Formula; Functional; Atomic charge of Mo in the first reactant from Hirshfeld population analysis [e]; Reacting O-H bond distance in reactant 2 [Å]; Second-reactant Mayer bond order for the O–H bond that undergoes reaction; Hirshfeld charge of the oxygen atom in the second reactant [e]
the gas-phase oxidative addition MoI4 + CH3OH → MoH(CH3O)I4; ωB97X-D3(BJ); 0.34; 0.96; 0.98; -0.26